Simulation summary

crystal & functional & mass per unit volume [g cm⁻³] & formation energy with respect to competing phases [meV per atom] & cohesive energy of the solid [eV per atom] & experimental value \\
\hline
nadorite (PbSbO2Cl) & r²SCAN+rVV10 & 7.10 & -66 & 4.09 & density = 7.02 g/cm³ (nadorite, single crystal, measured specific gravity) \\